Simulation summary

At the N12 level, CdZnSe<sub>2</sub> (P4/mmm, no. 123) shows a volume per atom of 20.7 A^3/atom.
According to r²SCAN, ZrCuAl (Imma, no. 74) has a volume per atom of 16.2 A^3/atom.
According to r²SCAN, Ir<sub>3</sub>Al (I4/mcm, no. 140) has a volume per atom of 14.1 A^3/atom.
According to PBEsol, Si<sub>2</sub>SO<sub>3</sub> (P1, no. 1) (P1 order with 42% unlike pairs) has a volume per atom of 16.7 A^3/atom.
According to optPBE-vdW, YGe<sub>2</sub> (I4/mmm, no. 139) has a volume per atom of 21.6 A^3/atom.
According to PBEsol, Mn<sub>4</sub>Co<sub>5</sub> (I4/mmm, no. 139) (+3.6% uniaxial strain along [100]) has a volume per atom of 11.1 A^3/atom.
At the PBEsol level, HfTi<sub>3</sub>O<sub>8</sub> (Cm, no. 8) (+2% biaxial strain in the (100) plane) shows a volume per atom of 12.2 A^3/atom.
At the PBEsol level, Al<sub>5</sub>GaPN<sub>2</sub>Sb<sub>3</sub> (Cm, no. 8) shows a volume per atom of 19.9 A^3/atom.
At the r²SCAN level, Ba<sub>2</sub>AuO<sub>2</sub>Br (R-3m, no. 166) shows a volume per atom of 27.1 A^3/atom.
According to MACE-MPA-0 (machine-learned potential), Sc<sub>4</sub>Sb<sub>2</sub>BiP (P-3m1, no. 164) has a volume per atom of 24.2 A^3/atom.
According to r²SCAN, Ta<sub>2</sub>Ag<sub>9</sub>Ni (P4/mmm, no. 123) has a volume per atom of 17.0 A^3/atom.
According to PBEsol, PbSi<sub>7</sub>C<sub>3</sub>Ge<sub>5</sub> (R3m, no. 160) (at 4 GPa) has a volume per atom of 17.2 A^3/atom.